First-principles data

r2SCAN+rVV10 gives rhombohedral KPrTe2 (R-3m) a formation energy of -1.67 eV per atom.

DFT-r2SCAN gives delafossite LuAgO2 (R-3m) a formation energy of -2.47 eV per atom.

Measurements on Li2B4O7 (I41cd) find a formation enthalpy of -3363.9 kJ/mol. DFT-r2SCAN predicts that tetragonal Li2B4O7 (I41cd) has a formation energy of -2.59 eV per atom.

r2SCAN+rVV10 predicts that rhombohedral Pb5I2F8 (R3m) has a formation energy of -2.19 eV per atom.

r2SCAN+U predicts that GaMoO3 (C2/c) has a formation energy of -1.97 eV per atom.

DFT-r2SCAN gives Na5CoO2S (P4/mmm) a formation energy of -1.26 eV per atom.

DFT-r2SCAN predicts that monoclinic Sr2Mg3H10 (C2/m) has a formation energy of -0.44 eV per atom.

DFT-r2SCAN predicts that triclinic MgMoO4·H2O (P-1) has a formation energy of -2.02 eV per atom.

r2SCAN+U predicts that CoSeO4·H2O (C2/c) has a formation energy of -1.07 eV per atom.

r2SCAN+rVV10 predicts that HgSnAs2 (I-42d) has a formation energy of -0.04 eV per atom.

DFT-r2SCAN predicts that CsLi2(OH)3 (P21/m) has a formation energy of -1.58 eV per atom.

DFT-r2SCAN predicts that orthorhombic NbO(PO4) (Pna21) has a formation energy of -2.69 eV per atom.

r2SCAN+U predicts that monoclinic MnVF5 (C2/c) has a formation energy of -3.08 eV per atom.

DFT-r2SCAN predicts that triclinic MnAl2SeS3 (P1) has a formation energy of -1.18 eV per atom.

r2SCAN+rVV10 gives cubic Tl2SnCl6 (Fm-3m) a formation energy of -1.31 eV per atom.

DFT-r2SCAN predicts that monoclinic Cs2CdV2O6Cl2 (Cm) has a formation energy of -2.31 eV per atom.